Computed values

Q: What does r2SCAN meta-GGA give for orthorhombic Ti4AgIn in #65?
A: The magnetization M is 0.00 μ_B/atom.